formula; space group; system; functional; remark; result
gas-phase ion-pair formation e⁻ + CoCp(CO)(thf) → CoCp(CO)⁻ + THF⁺ + e⁻; -; thf: tetrahydrofuran; B2GP-PLYP-D3(BJ)//ωB97X-D3(BJ); "not checked against measurements; a ground state's spin is unsure; spin-contaminated"; thermochemical threshold energy at 0 K 8.79 eV
AlN; P6₃mc; germanium on the aluminum sublattice at a threading edge dislocation with b = 1/3⟨11-20⟩, Burgers vector 1/3⟨11-20⟩, line along [0001], glide plane (1-100), core structure: 4 ring, one defect per 10.0 Å of line; HSE06 on r²SCAN geometries; not checked against measurements; "most stable charge state (at the core, Fermi level at mid-gap) -1 e; most stable charge state (in the bulk, Fermi level at mid-gap) 1 e; transition level above the bulk valence band (+1/0, at the core) 2.55 eV; transition level above the bulk valence band (0/-1, at the core) 2.56 eV; transition level above the bulk valence band (+1/-1, in the bulk) 4.76 eV"